r²SCAN+rVV10 gives the etch step (*O)SiCl3 + Cl2(g) → *OCl + SiCl4(g) (Cl2 breaking the last Si-O back bond; once the site has reacted with 2 HCl) on Cl-terminated α-cristobalite SiO2(101) (4.9 Cl nm⁻²) (cell area 1.63 nm²) a vacuum-referenced highest occupied eigenvalue of the slab prior to the step of -8.26 eV, an E_LUMO − E_vac of the slab before reaction of -1.70 eV, a position of the slab's highest occupied electronic level after the step and loss of any gaseous product (vacuum level set to zero) of -7.92 eV and an E_LUMO − E_vac of the slab (after the step, any gaseous product desorbed) of -3.87 eV.